Calculated properties

half-Heusler ScPtSb was studied in HSE06, where its calculated smallest direct gap equals 1.40 eV and its calculated E<sub>g</sub>^SOC equals 0.79 eV.
Within HSE06, BaZr(BO<sub>3</sub>)<sub>2</sub> (barium zirconium borate) (R-3) is found to have a calculated smallest direct gap of 6.06 eV.
Within HSE06, Sr<sub>7</sub>Hf(BO<sub>3</sub>)<sub>6</sub> (R-3) is found to have a calculated smallest direct gap of 6.16 eV.
Within HSE06, Cs<sub>2</sub>AgAlF<sub>6</sub> (R-3m) is found to have a calculated smallest direct gap of 5.51 eV and a calculated E<sub>g</sub>^SOC of 5.44 eV.
Within HSE06, AgMgPO<sub>4</sub> (Cmcm) is found to have a calculated smallest direct gap of 4.62 eV.
Within r2SCAN, Zr(SeO<sub>3</sub>)<sub>2</sub> (zirconium selenite) (P2<sub>1</sub>/c) is found to have a calculated smallest direct gap of 4.74 eV.
Ca<sub>2</sub>Si<sub>2</sub>AsP<sub>3</sub> (C2) was studied in HSE06, where its calculated smallest direct gap equals 2.23 eV.
Within HSE06, Li2HgGeSe4 (I-42m) is found to have a calculated smallest direct gap of 1.89 eV and a calculated E<sub>g</sub>^SOC of 1.76 eV. In the lab, Li2HgGeSe4 (orthorhombic, Pmn21) shows a band gap of 2.27 eV.